## H1 Mg1 N1 in Ama2, C atom occupying a N lattice site, site fraction 1/16
rMGGAC results
total spin magnetic moment of the cell: 1 μ_B
largest single-site spin moment (m_max): 0.375 μ_B

## Mg₂SiO₄ (dimagnesium silicate) in P3̄m1, Ta atom occupying a Mg lattice site (site 1 of 2), site fraction 1/8
r²SCAN results
total spin magnetic moment of the cell: 3 μ_B

## Zn4S3Se in Pmc21, B substituting for Zn (site 2 of 4), 1 in 16
CAM-B3LYP results
remark: doubtful
total spin magnetic moment of the cell: 0.500 μ_B
largest single-site spin moment (m_max): 0.090 μ_B

## C1 Li1 N1 S1 in Pnma, neutral vacancy on the Li sublattice, calculated in a cell of 32 atoms
r²SCAN results
remark: doubtful: the moment doesn't fit the electron count, so bands are partly filled on this k-mesh
total spin magnetic moment of the cell: 0.513 μ_B
largest single-site spin moment (m_max): 0.079 μ_B

## ordered W₀.₅Mo₀.₅Se₂ in R3m, neutral Se on the Mo site, calculated in a cell of 24 atoms
rVV10 results
remark: doubtful: the moment doesn't fit the electron count, so bands are partly filled on this k-mesh
total spin magnetic moment of the cell: 0.625 μ_B
largest single-site spin moment (m_max): 0.255 μ_B

## CsCdN3O6 in R3, neutral N vacancy, 33-atom cell
r²SCAN+rVV10 results
total spin magnetic moment of the cell: 1 μ_B
largest single-site spin moment (m_max): 0.378 μ_B

## In1 Ir1 Mg2 O6 in R3, Fe atom occupying an Ir lattice site, site fraction 1/4
r²SCAN+rVV10 results
remark: not the ground state
total spin magnetic moment of the cell: 9 μ_B
largest single-site spin moment (m_max): 2.484 μ_B

## ordered HfS₀.₂₅Se₁.₇₅ in Pm, Nb atom occupying a Hf lattice site (site 3 of 4), site fraction 1/8
HISS results
remark: doubtful
total spin magnetic moment of the cell: 1 μ_B
largest single-site spin moment (m_max): 0.731 μ_B

## ZnTe (zinc telluride), As atom occupying a Zn lattice site, site fraction 1/27
r²SCAN+rVV10 results
remark: doubtful: the moment doesn't fit the electron count, so bands are partly filled on this k-mesh
total spin magnetic moment of the cell: 0.758 μ_B
largest single-site spin moment (m_max): 0.249 μ_B

## Hf2Sn2S5Se3 in P3m1, neutral S vacancy (site 5 of 5), 48-atom cell
TM results
remark: doubtful: the moment doesn't fit the electron count, so bands are partly filled on this k-mesh
total spin magnetic moment of the cell: 1.46 μ_B
largest single-site spin moment (m_max): 0.201 μ_B

## cinnabar (mercury(II) sulfide), vanadium atom occupying a Hg lattice site, site fraction 1/12
rVV10 results
total spin magnetic moment of the cell: 2.926 μ_B
largest single-site spin moment (m_max): 2.271 μ_B

## Al6P3As2Sb in Cm, Hg substituting for Al (site 4 of 6), 1 in 36
OFR2 results
remark: doubtful: the moment doesn't fit the electron count, so bands are partly filled on this k-mesh
total spin magnetic moment of the cell: 0.532 μ_B
largest single-site spin moment (m_max): 0.046 μ_B

## Bi2 Cl1 Gd1 O4 in P4/mmm, Sn atom occupying a Bi lattice site, 25% Sn-doped, under -3% (001) epitaxial strain
GGA-PBEsol results
remark: doubtful
total spin magnetic moment of the cell: 13.96 μ_B
largest single-site spin moment (m_max): 6.800 μ_B

## CaTiF5 in C2/c, S substituting for F (site 1 of 3), 1 in 20
r²SCAN+rVV10 results
total spin magnetic moment of the cell: 3 μ_B
largest single-site spin moment (m_max): 0.747 μ_B

## zircon-type scandium orthoarsenate, Si atom occupying an As lattice site, doped with 25% silicon
LDA results
total spin magnetic moment of the cell: 0.994 μ_B
largest single-site spin moment (m_max): 0.162 μ_B

## In1 S6 Sc3 in R3, Sb atom occupying a S lattice site (site 2 of 2), site fraction 1/24
GGA-PBEsol results
total spin magnetic moment of the cell: 1 μ_B
largest single-site spin moment (m_max): 0.304 μ_B

## Ba2 Se4 Ti1 in P2₁/m, neutral vacancy on the Se sublattice (site 2 of 3), calculated in a cell of 28 atoms
r²SCAN+D3(BJ)-ATM results
total spin magnetic moment of the cell: 2 μ_B
largest single-site spin moment (m_max): 1.141 μ_B

## KMnCl3 in I4/mcm, neutral Mn vacancy, 30-atom cell
OFR2 results
total spin magnetic moment of the cell: 3 μ_B
largest single-site spin moment (m_max): 4.344 μ_B

## SrCu2O2 in I41/amd, Rh substituting for Cu, 1 in 12
r²SCAN results
remark: doubtful: the cell isn't fully relaxed
total spin magnetic moment of the cell: 0.000 μ_B
largest single-site spin moment (m_max): 0.249 μ_B

## Li₂Ti₆O₁₃ (lithium hexatitanate) in C2/m, N atom occupying an O lattice site (site 2 of 7), doped with 7.69% nitrogen
GGA-PBEsol results
total spin magnetic moment of the cell: 1 μ_B
largest single-site spin moment (m_max): 0.517 μ_B

## scheelite-type BaMoO4 in I41/a, Ga substituting for Mo, 25% Ga
GGA-PBEsol results
total spin magnetic moment of the cell: 3 μ_B
largest single-site spin moment (m_max): 0.599 μ_B

## CaGeO3 perovskite in Pnma, K substituting for Ca, 25% K
r²SCAN results
remark: doubtful: the moment doesn't fit the electron count, so bands are partly filled on this k-mesh
total spin magnetic moment of the cell: 0.729 μ_B
largest single-site spin moment (m_max): 0.112 μ_B

## B2 MnPd, Fe atom occupying a Mn lattice site, site fraction 1/16
HSE12s results
remark: doubtful
total spin magnetic moment of the cell: 0.587 μ_B

## Mn1 O6 Sn1 Y2 in R3, neutral interstitial H, calculated in a cell of 40 atoms
GGA-PBEsol results
total spin magnetic moment of the cell: 19 μ_B
largest single-site spin moment (m_max): 4.141 μ_B